Within HISS, interstitial O in amorphous In-Ga-Zn-O with an In:Ga:Zn atomic ratio of 4:1:1 (at a site where it rests at charge 0 as a peroxide ion, with O bonded to Zn at 2.08 Å, In at 2.16 Å, and O bonded to In at 2.18 Å, In at 2.31 Å, Zn at 2.36 Å) (remark: a learned potential made the glass; not checked against measurements, and a related check on crystals missed; a single hole may be bound too weakly; one site in one model) is found to have a transition level below conduction band (-1/-2) of 1.53 eV and a transition level above valence band (-1/-2) of 1.57 eV.

interstitial O in amorphous In-Ga-Zn-O with an In:Ga:Zn atomic ratio of 4:2:3 (at a site where it rests at charge 0 as a peroxide ion, with O bonded to In at 2.14 Å, In at 2.25 Å, In at 2.34 Å, and O bonded to In at 2.15 Å) was studied in DD-PBE0 (remark: a learned potential made the glass; not checked against measurements, and a related check on crystals missed; a single hole may be bound too weakly; one site in one model; includes a lasting rearrangement of the glass), where its transition level below conduction band (-1/-2) equals 1.40 eV and its transition level above valence band (-1/-2) equals 1.66 eV.

Within HSE06 (relaxed in HSE06), substitutional N on the O site in amorphous Ga-Zn-O (Ga:Zn = 1:1) (mean over sites) (remark: a learned potential made the glass; not checked against measurements, and a related check on crystals missed) is found to have a transition level below conduction band (+1/0) of 1.60 eV, a transition level below conduction band (0/-1) of 1.25 eV, a transition level above valence band (+1/-1) of 1.54 eV, a transition level above valence band (+1/0) of 1.37 eV and a transition level above valence band (0/-1) of 1.72 eV.

O on B's site beside O on N's site in free-standing monolayer h-BN was studied in r2SCAN+rVV10 (remark: the same atoms are lower as another defect; the conduction band edge is a weakly bound state; such values missed their lab check), where its transition level below conduction band (+1/0) equals 5.62 eV and its transition level below conduction band (0/-1) equals 1.10 eV.

self-trapped holes (a peroxide at charge +2) in amorphous Ga-Zn oxide (Ga:Zn = 1:2) (on atoms within a few Å of an O site at the top of the valence band, originally bonded to Zn at 1.94 Å, Zn at 1.95 Å, Zn at 1.99 Å, Zn at 2.04 Å) was studied in DD-PBE0 (remark: a learned potential made the glass; not checked against measurements, and a related check on crystals missed; one site in one model), where its transition level below conduction band (+2/0) equals 2.90 eV and its transition level above valence band (+2/0) equals 1.08 eV.

Within r²SCAN, low-density a-InGaZnO4 (5.53 g/cm³) with interstitial O (at a site where it rests at charge 0 as a peroxide ion, with O bonded to Zn at 1.89 Å, In at 2.10 Å, and O bonded to Ga at 1.88 Å, Zn at 2.13 Å) (remark: a learned potential made the glass; not checked against measurements, and a related check on crystals missed; a single hole may be bound too weakly; one site in one model; the holes would rather be in the valence band) is found to have a transition level below conduction band (0/-1) of 1.35 eV and a transition level above valence band (0/-1) of -0.10 eV.

Within HISS, a-Ga-Zn-O (Ga:Zn = 1:5) containing an H_i defect (150-atom sample no. 2) (remark: a learned potential made the glass; not checked against measurements) is found to have a transition level below conduction band (+1/-1, between each charge's most stable site, counting only the hydride at -1) of -0.15 eV and a transition level below conduction band (+1/-1, between each charge's most stable site) of -0.15 eV.

Within HSE, a Si atom occupying an O lattice site in alpha-gallium(III) oxide (remark: the host's gap may be too narrow) is found to have a transition level below conduction band (+4/+2) of 0.69 eV.